Simulation summary

- Li5Ni5Sn2O12 (space group C2, #5): r2SCAN+U net magnetic moment 0.00 μB/atom
- ScCrO3 (space group P213, #198): r2SCAN+U net magnetic moment 0.00 μB/atom
- NiIrPt (space group P4mm): r²SCAN net magnetic moment 0.00 μB/atom
- Sr2GdIrO6 (space group C2/m, #12): r²SCAN net magnetic moment 0.50 μB/atom
- C10H11MnO3 (space group P21/m, #11): r2SCAN+rVV10 net magnetic moment 0.00 μB/atom
- CuMn2Cl6 (space group C2/m, #12): r2SCAN+U+rVV10 net magnetic moment 0.00 μB/atom
- V5W4Fe (space group P4/mmm, #123): r²SCAN net magnetic moment 0.04 μB/atom
- KRaUO4 (space group I4mm, #107): r2SCAN+U net magnetic moment 0.00 μB/atom
- CrGeWO6 (space group P42nm, #102): r2SCAN+U net magnetic moment 0.00 μB/atom
- Ce (space group Cmcm, #63): r²SCAN net magnetic moment 0.14 μB/atom
- BaCu(CO3)F2 (space group P63/m, #176): r2SCAN+U net magnetic moment 0.12 μB/atom
- La6Zn5Sb (space group Cmmm, #65): r²SCAN net magnetic moment 0.00 μB/atom
- Mn2TaGa (space group Fm-3m, #225): r²SCAN net magnetic moment 1.26 μB/atom
- Zr6Zn2In (space group Immm, #71): r²SCAN net magnetic moment 0.00 μB/atom
- Cs2Cu(SeO3)2 (space group C2/m, #12): r²SCAN net magnetic moment 0.00 μB/atom
- TiV5Fe6 (space group Cmmm, #65): r²SCAN net magnetic moment 0.36 μB/atom